crystal	symmetry	system	functional	result
Hf3ZrO8	Pmm2	+0.8% biaxial strain in the (001) plane	DFT (PBE)	distance from Zr to its farthest first-shell neighbor 2.085 angstrom; relative change in the (001) interplanar spacing -0.313 %
Hf4Zr2NbN7	C2/m	+1.5% uniaxial strain along [001]	DFT (PBE)	distance from Zr to its farthest first-shell neighbor 2.362 angstrom; mean ε_trans -0.463 %
Hf2ZrTiO8	Pmm2	-2% biaxial strain in the (001) plane	DFT (PBE)	distance from Zr to its farthest first-shell neighbor 2.169 angstrom; relative change in the (001) interplanar spacing 3.165 %
ZrSi2	Fddd	-1.5% (001) biaxial strain	DFT (PBEsol)	distance from Zr to its farthest first-shell neighbor 2.910 angstrom; relative change in the (001) interplanar spacing 0.450 %
Zr2TiPdSi4	Pm	-3.6% (001) biaxial strain	DFT (PBE)	distance from Zr to its farthest first-shell neighbor 3.200 angstrom; relative change in the (001) interplanar spacing 5.447 %
Hf3Zr2S10	C2/m	-1% uniaxial strain along [010]	PBE+D3(BJ)	distance from Zr to its farthest first-shell neighbor 2.560 angstrom; mean ε_trans 0.169 %
CuZr	Cm	-1% (100) biaxial strain	DFT (PBE)	distance from Zr to its farthest first-shell neighbor 3.351 angstrom
ordered Hf0.125Zr0.875N	C2/m	-1.5% (001) biaxial strain	DFT (PBEsol)	distance from Zr to its farthest first-shell neighbor 2.286 angstrom; relative change in the (001) interplanar spacing 1.280 %
baddeleyite (ZrO2)	-	-3% (001) biaxial strain	DFT (PBEsol)	distance from Zr to its farthest first-shell neighbor 2.275 angstrom; relative change in the (001) interplanar spacing 3.215 %
ordered Zr0.5Ti0.5Ge	Amm2	+1% (001) biaxial strain	DFT-LDA	distance from Zr to its farthest first-shell neighbor 3.168 angstrom; relative change in the (001) interplanar spacing -1.296 %
HfZrSe2Te2	Pm	ε_[010] = +2%, uniaxial	PBE+D3(BJ)	distance from Zr to its farthest first-shell neighbor 2.909 angstrom; mean ε_trans -0.376 %
Hf2Zr2Se5Te3	Pm	+1.2% (100) biaxial strain	PBE+D3(BJ)	distance from Zr to its farthest first-shell neighbor 2.917 angstrom; relative change in the (100) interplanar spacing -0.540 %